Crystal	Symmetry	Theory	400–700 nm absorption cross section per volume of a sphere in water in the small-particle limit [μm²/μm³]	700–1350 nm absorption cross section per volume of a sphere in water in the small-particle limit [μm²/μm³]
Hf₆CO	P3̄1c, #163	r2SCAN	16	5.5
LaRuGa	Pnma, #62	r2SCAN	14	3.9
Sc₃AuAl₃Sn₂	P6̄2m, #189	r2SCAN	13	4.6
ScHf4Al	C2/m	r2SCAN	16	4.7
Ba₂InSnO₆	Fm3̄m, #225	r2SCAN	0.85	16
Zr₃Co₂Si₇	P2/m, #10	r2SCAN	13	4.0
Ba₂RhPtZn₆	Fm3̄m, #225	r2SCAN	11	10
Nb₄Ru₄Ir₅	I4/m, #87	r2SCAN	7.2	2.8
Y₂Ag₆Al	P3̄m1, #164	r2SCAN	36	2.8
Mg₂Ni₃Sn₂	R3m, #160	r2SCAN	19	7.5
MgTi2In3	P4/mmm	r2SCAN	11	4.9
Hf₃Ga₃Al₂	Cmcm, #63	r2SCAN	12	4.7
CaAu₃Ga₂	P6₃/mmc, #194	r2SCAN	16	4.5
V₆Mo₅Ru	Immm, #71	r2SCAN	9.5	3.8
IrPdGa2	P4/mmm	r2SCAN	17	7.7
Zn₃Al₄	P6/mmm, #191	r2SCAN	2.9	0.80